Calculated properties

Calculations on Pd2Cd5Cu (Cmmm) with PET-OMat-S (machine-learned potential) (remark: doubtful: it relaxed to a cell whose proportions differ from the given one's by over 8%) yield an E_form of -0.18 eV per atom.

Calculations on KRb3Pt2H4 (P-4m2) (under uniaxial strain of -2.4% in the [100] direction, other dimensions fixed) with r²SCAN+D3(BJ) yield a mean clamped-ion dielectric constant of 3.254 and a long-wavelength index of refraction (isotropic average) of 1.804.

Calculations on Cs2NaInI4 (P2/m) with mBJ yield a computed band gap of 3.46 eV.

Calculations on MgZn2CdTeSSe2 (Pm) with r²SCAN yield an average volume per atom of 25.7 Å3/atom.

Calculations on MgZr2C (R3m) with HSE06 yield a density of states N(E) averaged over approximately EF ± 0.2 eV of 0.509 states/eV per atom and a mean magnitude of the group velocity on the Fermi surface of 3.705 10⁵ m/s.

Calculations on HgP2 (Pna21) with r²SCAN yield a bulk modulus of 63 GPa.

Calculations on AgAlO2 (P63/mmc) (+1.12% shear strain between [11-20] and [0001]) with PBEsol yield an E(ε) − E(0) of 0.094 meV per atom and a τ_shear of 0.220 GPa.

With r²SCANh, we obtain for GeSi7 (P3m1) (-1.5% (10-10) biaxial strain) a computed band gap of 0.75 eV.

Calculations on BeMgCd2Te4 (Cm) with PBEsol yield an average volume per atom of 30.6 Å3/atom.

With PBEsol, we obtain for TiTaMo2 (F-43m) an average volume per atom of 15.8 Å3/atom.

Calculations on KRbMgZn2Se4 (Cm) with PBEsol yield a bulk modulus of 30 GPa.

With r²SCAN+D3(BJ)-ATM, we obtain for InGaAl2P3Sb (Cm) a hole effective mass (harmonic mean over directions) of 0.241 m_0.